Compound, Space group, Method, Volume [Å³ per atom]
monoclinic AlBa3N3, "P21/c, monoclinic", DFT (r2SCAN), 19.7
cubic InLiPdTh, "F-43m, cubic", DFT (r2SCAN), 20.7
orthorhombic Al4SnTe7, "Pmn21, orthorhombic", r2SCAN+rVV10, 33.9
monoclinic FeO8P2Sb, "P21/m, monoclinic", r2SCAN+U+rVV10, 12.5
Ag2Mn2GeS6, C2/m, DFT (r2SCAN), 19.5
triclinic Fr4O8P2Pd, "P-1, triclinic", DFT (r2SCAN), 22.4
Bi2AsP, R3m, r2SCAN+rVV10, 28.3
hexagonal SiSn3Ti5, "P63/mcm, hexagonal", DFT (r2SCAN), 17.9